First-principles data

Crystal, Space group, Case, Functional, Remark, Result
Mn-Rh compound MnRh, "Pm3̄m, no. 221", "(110) face, thickness t = 12.7 Å", PW91, -, calculated band gap 0.00 eV
Cd₄Te₂SeS, "P4̄2m, no. 111", -, SevenNet-l3i5 (machine-learned potential), -, transverse speed of sound in a polycrystal 1.552 km/s; elastic Debye temperature 163.8 K
ilmenite-type potassium metaantimonate, -, -, HSE06@PBE, -, calculated band gap 4.22 eV
tantalum digermanide(0001) surface, "P6₂22, no. 180", thickness t = 9.1 Å, MACE-MPA-0 (machine-learned potential), -, surface energy 1.48 J/m²
ScNbN₂Br₂, "Pmm2, no. 25", "nanosheet, 1-layer slab", HSE06, -, calculated band gap 1.79 eV
CuPt-ordered InGaP₂, -, -, PBE, -, lattice constant a 4.058 Å; lattice constant c 19.90 Å; density 4.327 g/cm³; mean distance to the nearest neighbour 2.434 Å; mean distance from P to its 4 nearest neighbours 2.487 Å
Ti5SiN8, I-4, "neutral H interstitial, 28-atom cell, from the pure elements", revPBE, doubtful: it includes the strain energy of another functional's geometry, defect formation energy 0.32 eV
Cd₄Mg₂S₃Se₃, "P3̄m1, no. 164", "point defect Br_S (next to 6 Mg), 1/9 substitution", PBE, -, lattice constant a 3.938 Å; lattice constant c 19.39 Å; mean distance from the doped site to its 6 nearest neighbours 2.938 Å; change in volume per atom 2.172 %
Si₃Ge₃N₈, "Cc, no. 9", -, MACE-MPA-0+D3(BJ) (machine-learned potential), -, energy of formation -0.74 eV per atom
HfSiC₂, "P3m1, no. 156", "point defect Al_Si (site 1 of 2), 1/18 substitution", PBEsol, -, calculated widest gap near the Fermi level 1.033 eV; calculated gap between filled and empty levels 0.000 eV
GeSiO4, P21212, "(010) surface, 7.0 Å film", PBE, -, calculated smallest direct gap 2.634 eV
W3AlMo2N6, Cm, -, PET-OMat-S (machine-learned potential), -, volume 10.0 Å³ per atom
HgZnS₂ (mercury zinc sulfide), "P3m1, no. 156", "(112̄0) face, thickness t = 7.9 Å", PBEsol, -, mean distance to the nearest neighbour 2.330 Å; distance between the film's outermost nuclei 6.598 Å; shortest distance between two atoms 2.248 Å
L-antimony(III) oxyfluoride, "Pnma, no. 62", "neutral point defect V_O, 24 atoms per supercell, pure elements as reference", LDA, doubtful: it includes the strain energy of another functional's geometry, defect formation energy 4.43 eV
In2GaP3, P3m1, "(11-20) surface, 6.1 Å film", PBE+D3, -, ionization potential 5.22 eV
SrPtGe₃ (strontium platinum germanide), "I4mm, no. 107", "(100) face, thickness t = 6.7 Å", PBEsol, -, mean distance to the nearest neighbour 2.627 Å; distance between the film's outermost nuclei 4.701 Å; shortest distance between two atoms 2.430 Å